{"compound": "(benzene)(1,3-cyclohexadiene)ruthenium adsorbed on Si0.5Ge0.5(100)-(2×1), with one H on each dimer atom", "system": "coverage 0.82 per nm², reacted: RuC12H15 (with H from the surface, on Si), 3 Ru-C bonds opened", "method": "HSE06-D3//r²SCAN+rVV10", "remark": "not checked against measurements; one random arrangement of the alloy; other products may be lower", "E_ads for reactive adsorption from the gas phase (negative if exothermic) [eV]": -0.71}
{"compound": "SiHCl3 on the 2×1 Si(100) surface, each dimer half OH- and half H-terminated, with the OH ends all on one side of the row", "system": "coverage 0.85 per nm², reacted: split into SiOH2Cl2 (with OH from the surface, unbound) and Cl (on Si), 1 Si-Cl bond opened", "method": "RPBE-D3//r²SCAN+rVV10", "remark": "not checked against measurements; other products may be lower", "E_ads for reactive adsorption from the gas phase (negative if exothermic) [eV]": -0.82}
{"compound": "F2/m-ZrO2(-111) (clean surface)", "system": "coverage 0.75 per nm², reacted: split into 2 × F (on Zr), 1 F-F bond opened", "method": "HSE06-D3//r²SCAN+rVV10", "remark": "not checked against measurements", "E_ads for reactive adsorption from the gas phase (negative if exothermic) [eV]": -4.04}
{"compound": "acetylacetone (enol) adsorbed on dried amorphous SiO2, with strained, exposed Si and 1.4 free OH per nm²", "system": "coverage 0.69 per nm², reacted: split into C5H7O2 (on Si) and H (on O), 1 O-H bond opened", "method": "ωB97M-V//r²SCAN+rVV10", "remark": "the same calculation in r2SCAN+rVV10 missed its lab check; one small patch, and a learned potential made the glass; the surface is metastable, as it has a lower form; other products may be lower", "E_ads for reactive adsorption from the gas phase (negative if exothermic) [eV]": -2.65}
{"compound": "PCl3 on Ru(0001) precovered with 0.25 ML O in hcp sites, (2×2) cell", "system": "coverage 0.99 per nm², reacted: split into PCl (on O and Ru) and 2 × Cl (on Ru), 2 P-Cl bonds opened", "method": "vdW-DF2", "remark": "not checked against measurements; other products may be lower", "E_ads for reactive adsorption from the gas phase (negative if exothermic) [eV]": -2.57}
{"compound": "Cl2 on clean Mo(110)", "system": "coverage 0.89 per nm², reacted: split into 2 × Cl (on Mo), 1 Cl-Cl bond opened", "method": "r²SCAN+rVV10", "remark": "this method missed its lab check", "E_ads for reactive adsorption from the gas phase (negative if exothermic) [eV]": -6.58}
{"compound": "ClF3 adsorbed on bare TiN(100)", "system": "coverage 0.86 per nm², reacted: split into Cl (on Ti) and 3 × F (on Ti), 3 Cl-F bonds opened", "method": "r²SCAN+rVV10", "remark": "this method missed its lab check", "E_ads for reactive adsorption from the gas phase (negative if exothermic) [eV]": -14.13}
{"compound": "AlN(10-10) with one NH2 on each top Al and one H on each top N, with adsorbed HF", "system": "coverage 1.08 per nm², reacted: split into F (unbound) and H (on N), 1 F-H bond opened", "method": "ωB97M-V//r²SCAN+rVV10", "remark": "not checked against measurements", "E_ads for reactive adsorption from the gas phase (negative if exothermic) [eV]": -0.94}